First-principles data

Q: What does LDA give for YAgSe2 in P-421m, #113?
A: The ΔHf is -1.2 eV/atom.

Task: estimate the LDA result for CaGa6 in P4/mmm, #123 (remark: doubtful: it includes the strain energy of another functional's geometry).
Answer: ΔHf -0.3 eV/atom

Task: estimate the optPBE-vdW result for Rh6Cu3SnSi2 in Immm, #71.
Answer: ΔHf -0.4 eV/atom

Q: What does PET-OMat-S (machine-learned potential) give for Mo2PtCo in Pmm2, #25?
A: The ΔHf is -0.1 eV/atom.

Q: What does SOGGA give for ordered CdGe0.5Si0.5As2 in I-4, #82?
A: The ΔHf is 0.0 eV/atom.

Q: What does HSE06 give for ordered Sn0.5Si2.5Pb in Cm, #8?
A: The ΔHf is 0.3 eV/atom.

Task: estimate the SevenNet-l3i5 (machine-learned potential) result for Rb4H2O2BrCl in Pm, #6.
Answer: ΔHf -1.5 eV/atom

Q: What does PET-OMat-S (machine-learned potential) give for YRuPdSi2 in I-4m2, #119?
A: The ΔHf is -0.9 eV/atom.

Task: estimate the LDA result for PtSnS in Pca21, #29 (remark: doubtful: it includes the strain energy of another functional's geometry).
Answer: ΔHf -0.7 eV/atom

Q: What does PBEsol give for CoPtSi4 in R-3m, #166?
A: The ΔHf is -0.6 eV/atom.

Q: What does PBEsol give for ordered Sn0.5Si0.5SSe in C2, #5?
A: The ΔHf is -0.4 eV/atom.

Task: estimate the HSE06 result for ZrTi2S2Se4 in C2 (remark: doubtful: it includes the strain energy of another functional's geometry).
Answer: ΔHf -1.4 eV/atom

Q: What does MACE-MPA-0 (machine-learned potential) give for Ta2ZrC3 in Immm, #71?
A: The ΔHf is -0.8 eV/atom.

Q: What does rVV10 give for Cd3S2Se in Immm, #71?
A: The ΔHf is -0.6 eV/atom.

Task: estimate the LDA result for SrZnSb in C2/m, #12.
Answer: ΔHf -0.7 eV/atom

Q: What does LAK give for Ti2V2C3 in I4/mmm, #139 (remark: doubtful: it includes the strain energy of another functional's geometry)?
A: The ΔHf is -0.7 eV/atom.

Task: estimate the AM05 result for YSc4AlN6 in Pmmm (remark: doubtful: it includes the strain energy of another functional's geometry).
Answer: ΔHf -1.7 eV/atom

Q: What does HSE06 give for Ag2HgSnS2TeSe in P1, #1?
A: The ΔHf is -0.3 eV/atom.

Task: estimate the PBEsol+D3(BJ) result for CaCu2Ga3 in P6/mmm, #191 (remark: doubtful: it includes the strain energy of another functional's geometry).
Answer: ΔHf -0.4 eV/atom

Q: What does RPA@r2SCAN give for BeH2 in I-42d, #122?
A: The ΔHf is -0.1 eV/atom.
When BeH2 (amorphous) is measured, the formation enthalpy is -19 kJ/mol.

Task: estimate the PET-OMat-S (machine-learned potential) result for CaCo2BP in I4mm.
Answer: ΔHf -0.6 eV/atom

Q: What does rSCAN give for YAuSi in P63mc, #186?
A: The ΔHf is -0.9 eV/atom.

Q: What does HSE06 give for HfAl2 in P6/mmm, #191 (remark: doubtful: it includes the strain energy of another functional's geometry)?
A: The ΔHf is -0.4 eV/atom.

Q: What does r2SCAN give for SiC in P63/mmc, #194 (remark: doubtful)?
A: The ΔHf is 0.5 eV/atom.
When SiC (phase not stated) is measured, the formation enthalpy is -65.3 kJ/mol (298 K).

Task: estimate the r2SCAN result for ordered Mg0.2Zn0.8S0.8Se0.2 in Imm2, #44.
Answer: ΔHf -1.1 eV/atom

Task: estimate the PBEsol result for Na2BeGeS4 in I-4, #82.
Answer: ΔHf -0.9 eV/atom

Task: estimate the LDA result for CaZnCuGe2 in I-4m2, #119.
Answer: ΔHf -0.4 eV/atom

Task: estimate the SevenNet-0 (machine-learned potential) result for ScMgAl in Imma.
Answer: ΔHf -0.2 eV/atom

Q: What does r2SCAN+rVV10 give for MnCo5Ni2 in I4/mmm, #139?
A: The ΔHf is -0.1 eV/atom.

Task: estimate the HSE06 result for ordered Ta0.5Nb0.5 in P21/m, #11.
Answer: ΔHf 0.0 eV/atom

Q: What does r2SCAN+SOC give for Ca2PdGe in Amm2, #38?
A: The ΔHf is -0.7 eV/atom.

Q: What does AM05 give for V3Zn6AlGa2 in C2/m, #12 (remark: doubtful: it includes the strain energy of another functional's geometry)?
A: The ΔHf is -0.2 eV/atom.